First-principles data

- Ti5S8 (space group C2/m), (001) surface, ending in 2 S over 2 Ti: r2SCAN meta-GGA work function 5.64 eV
- beta-Ga2Se3, point defect N_Se, site 4a at 0.16 0.08 0.38: r²SCAN with HSE06 band edges (remark: further charges may be stable) transition level above valence band (0/-1) 0.29 eV, transition level below conduction band (0/-1) 1.82 eV
- BaAgAs (space group P63/mmc), interstitial Ag, in the growth that favours it most: r²SCAN+rVV10 with HSE06 band edges (remark: further charges may be stable) formation energy with Fermi level in mid gap 2.37 eV
- CoBa2Si2O7 (space group P-421m, No. 113), (101) face, outermost layer O (out of SiO3), subsurface Ba, SiO2 (out of SiO3) and Co: r²SCAN+U moment within spheres of topmost atoms (Co) 2.42 μB